DFT results

formula & system & method & remark & result \\
\hline
gas-phase proton-transfer reaction HfH2I2 + H2 → HfH3I + HI & - & collision-limit rate theory on ωB97M-V//ωB97X-D3(BJ) & this method missed its lab check on rates; no saddle was found, and the real rate may be far lower & log10 of an upper limit on the rate constant (cm³ molecule⁻¹ s⁻¹) at 100 °C in the high-pressure limit -34.1; log10 of an upper limit on the rate constant (cm³ molecule⁻¹ s⁻¹) at 200 °C in the high-pressure limit -28.6; log10 of an upper limit on the rate constant (cm³ molecule⁻¹ s⁻¹) at 300 °C in the high-pressure limit -25.0; log10 of an upper limit on the rate constant (cm³ molecule⁻¹ s⁻¹) at 400 °C in the high-pressure limit -22.5 \\
monoclinic hafnium(IV) oxide & Ba_Hf–V_O center, charge -1, spin 1/2, on the O site with 3 Hf at a mean 2.08 Å, about C1 symmetry, nucleus: Ba with 8 O at 2.38 to 3.37 Å, part of the defect, 3.54 Å from the atom with the most spin & HSE06 hybrid DFT & the isotropic part lacks core polarization & principal ¹³⁷Ba hyperfine value (smallest in size) 403 MHz; principal ¹³⁷Ba hyperfine value (middle in size) 406 MHz; principal ¹³⁷Ba hyperfine value (largest in size) 544 MHz \\